Simulation summary

PET-OMat-S (machine-learned potential) gives rhombohedral Ru₅Co₂ in R3̄m an elastic tensor component C44 of 117.5 GPa, a Hill-averaged Poisson ratio of 0.268, an aggregate compressional wave velocity V_P of 6.204 km s⁻¹, a polycrystalline shear wave velocity of 3.494 km s⁻¹ and a Debye temperature Θ_D from the average sound velocity of 490.4 K. SevenNet-l3i5 (machine-learned potential) predicts that trigonal Sr₆Sn₂O in P3̄m1 has an elastic tensor component C44 of 1.61 GPa, a Hill-averaged Poisson ratio of 0.384, an aggregate compressional wave velocity V_P of 2.644 km s⁻¹, a polycrystalline shear wave velocity of 1.149 km s⁻¹ and a Debye temperature Θ_D from the average sound velocity of 121.3 K. MACE-MPA-0 (machine-learned potential) gives hexagonal TiPtIn in P6̄2m an elastic tensor component C44 of 48.58 GPa, a Γ-point frequency of the computational cell's topmost phonon branch of 217.0 cm-1, a Hill-averaged Poisson ratio of 0.369, an aggregate compressional wave velocity V_P of 4.214 km s⁻¹, a polycrystalline shear wave velocity of 1.920 km s⁻¹ and a Debye temperature Θ_D from the average sound velocity of 246.1 K. SevenNet-l3i5 (machine-learned potential) gives TaW2MoP4 in P-6m2 an elastic tensor component C44 of 132.8 GPa, a Hill-averaged Poisson ratio of 0.324, an aggregate compressional wave velocity V_P of 5.813 km s⁻¹, a polycrystalline shear wave velocity of 2.967 km s⁻¹ and a Debye temperature Θ_D from the average sound velocity of 401.7 K. GGA-PBEsol gives cubic Mg₆SnO₈ in Fm3̄m an elastic tensor component C44 of 114.3 GPa and a Hill-averaged Poisson ratio of 0.213. SevenNet-l3i5 (machine-learned potential) gives LaHfSbO6 in P312 an elastic tensor component C44 of 51.61 GPa, a Hill-averaged Poisson ratio of 0.317, an aggregate compressional wave velocity V_P of 5.384 km s⁻¹, a polycrystalline shear wave velocity of 2.787 km s⁻¹ and a Debye temperature Θ_D from the average sound velocity of 378.9 K. MEAM (force field) predicts that rhombohedral Mn₃Fe₂Co₂ in R3̄m has an elastic tensor component C44 of 44.43 GPa, a Hill-averaged Poisson ratio of 0.352, an aggregate compressional wave velocity V_P of 5.463 km s⁻¹, a polycrystalline shear wave velocity of 2.608 km s⁻¹ and a Debye temperature Θ_D from the average sound velocity of 383.9 K. PET-MAD-S 1.6 (machine-learned potential) gives rhombohedral MgSn₄Te₅ in R3̄m an elastic tensor component C44 of 32.29 GPa, a Hill-averaged Poisson ratio of 0.268, an aggregate compressional wave velocity V_P of 3.355 km s⁻¹, a polycrystalline shear wave velocity of 1.891 km s⁻¹ and a Debye temperature Θ_D from the average sound velocity of 198.6 K. PET-OMat-S+D3(BJ) (machine-learned potential) gives rhombohedral InGa₄PAs₄ in R3m an elastic tensor component C44 of 30.43 GPa, a Hill-averaged Poisson ratio of 0.273, an empirical-model Hv of 5.281 GPa, an aggregate compressional wave velocity V_P of 4.673 km s⁻¹, a polycrystalline shear wave velocity of 2.612 km s⁻¹ and a Debye temperature Θ_D from the average sound velocity of 302.4 K. PET-OMat-S (machine-learned potential) predicts that rhombohedral Y₃Sc₂ in R3̄m has an elastic tensor component C44 of 16.84 GPa, a Hill-averaged Poisson ratio of 0.298, an aggregate compressional wave velocity V_P of 3.969 km s⁻¹, a polycrystalline shear wave velocity of 2.127 km s⁻¹ and a Debye temperature Θ_D from the average sound velocity of 229.8 K. PET-MAD-S 1.6 (machine-learned potential) gives Hf5RhSb2 in I4/mcm an elastic tensor component C44 of 30.46 GPa, a Hill-averaged Poisson ratio of 0.318, an aggregate compressional wave velocity V_P of 3.884 km s⁻¹, a polycrystalline shear wave velocity of 2.005 km s⁻¹ and a Debye temperature Θ_D from the average sound velocity of 243.7 K. SevenNet-0 (machine-learned potential) gives hexagonal Sc₃RhPd₂Ga₃ in P6̄2m an elastic tensor component C44 of 34.31 GPa, a Hill-averaged Poisson ratio of 0.397, an aggregate compressional wave velocity V_P of 4.568 km s⁻¹, a polycrystalline shear wave velocity of 1.889 km s⁻¹ and a Debye temperature Θ_D from the average sound velocity of 246.3 K. SevenNet-0 (machine-learned potential) predicts that Y3MnAl3Ge2 in P-62m has an elastic tensor component C44 of 36.15 GPa, a Hill-averaged Poisson ratio of 0.337, an aggregate compressional wave velocity V_P of 4.739 km s⁻¹, a polycrystalline shear wave velocity of 2.353 km s⁻¹ and a Debye temperature Θ_D from the average sound velocity of 290.6 K. MACE-MPA-0 (machine-learned potential) gives rhombohedral Pd₂Ni₃ in R3̄m an elastic tensor component C44 of 60.87 GPa, a Hill-averaged Poisson ratio of 0.333, an aggregate compressional wave velocity V_P of 5.236 km s⁻¹, a polycrystalline shear wave velocity of 2.620 km s⁻¹ and a Debye temperature Θ_D from the average sound velocity of 373.2 K. PET-MAD-S 1.6 (machine-learned potential) predicts that tetragonal Ag₅Al₂ in I4/mmm has an elastic tensor component C44 of 51.96 GPa, a Hill-averaged Poisson ratio of 0.358, an aggregate compressional wave velocity V_P of 3.771 km s⁻¹, a polycrystalline shear wave velocity of 1.774 km s⁻¹ and a Debye temperature Θ_D from the average sound velocity of 233.1 K. r²SCAN gives MgHg2ZnSe4 in I-42m an elastic tensor component C44 of 24.85 GPa, a Γ-point frequency of the computational cell's topmost phonon branch of 275.7 cm-1, a mixing enthalpy with respect to I4̄2m Hg₃ZnSe₄ and I4̄2m Mg₃ZnSe₄ of 6.901 meV/atom, a Hill-averaged Poisson ratio of 0.353, an aggregate compressional wave velocity V_P of 3.502 km s⁻¹ and a polycrystalline shear wave velocity of 1.668 km s⁻¹. PET-OMat-S (machine-learned potential) predicts that tetragonal Mg₄La₅Al in P4/mmm has an elastic tensor component C44 of 33.98 GPa and a Hill-averaged Poisson ratio of 0.271. MACE-MPA-0 (machine-learned potential) gives Ti4Ir2Co in R-3m an elastic tensor component C44 of 55.41 GPa, a Hill-averaged Poisson ratio of 0.349, an aggregate compressional wave velocity V_P of 5.012 km s⁻¹, a polycrystalline shear wave velocity of 2.416 km s⁻¹ and a Debye temperature Θ_D from the average sound velocity of 320.8 K. SevenNet-0 (machine-learned potential) predicts that BaIrPtO6 in P312 has an elastic tensor component C44 of 27.70 GPa, a Hill-averaged Poisson ratio of 0.377, an aggregate compressional wave velocity V_P of 3.988 km s⁻¹, a polycrystalline shear wave velocity of 1.770 km s⁻¹ and a Debye temperature Θ_D from the average sound velocity of 237.6 K. PET-OMat-S (machine-learned potential) gives trigonal LiMnIrO₆ in P312 an elastic tensor component C44 of 16.97 GPa, a Hill-averaged Poisson ratio of 0.270, an aggregate compressional wave velocity V_P of 4.138 km s⁻¹, a polycrystalline shear wave velocity of 2.323 km s⁻¹ and a Debye temperature Θ_D from the average sound velocity of 343.9 K. PET-MAD-S 1.6 (machine-learned potential) predicts that Hg2SiTe4 in I-42m has an elastic tensor component C44 of 19.35 GPa, a Hill-averaged Poisson ratio of 0.297, an aggregate compressional wave velocity V_P of 2.497 km s⁻¹, a polycrystalline shear wave velocity of 1.341 km s⁻¹ and a Debye temperature Θ_D from the average sound velocity of 136.5 K. PET-OMat-S (machine-learned potential) predicts that tetragonal V₇Ru in I4/mmm has an elastic tensor component C44 of 33.34 GPa, a Hill-averaged Poisson ratio of 0.385, an aggregate compressional wave velocity V_P of 6.061 km s⁻¹, a polycrystalline shear wave velocity of 2.624 km s⁻¹ and a Debye temperature Θ_D from the average sound velocity of 371.7 K. PET-OMat-S (machine-learned potential) gives hexagonal MnCuGa in P6̄2m an elastic tensor component C44 of 56.40 GPa, a Hill-averaged Poisson ratio of 0.260, an aggregate compressional wave velocity V_P of 4.766 km s⁻¹, a polycrystalline shear wave velocity of 2.715 km s⁻¹ and a Debye temperature Θ_D from the average sound velocity of 377.5 K. SevenNet-l3i5 (machine-learned potential) gives tetragonal Cs₂AlH₄F in P4/mmm an elastic tensor component C44 of 11.96 GPa, a Γ-point frequency of the computational cell's topmost phonon branch of 1525 cm-1, a mixing enthalpy with respect to P4/mmm Cs₂AlF₅ and P4/mmm Cs₂AlH₅ of 38.01 meV/atom, a Hill-averaged Poisson ratio of 0.220, an aggregate compressional wave velocity V_P of 3.016 km s⁻¹ and a polycrystalline shear wave velocity of 1.807 km s⁻¹.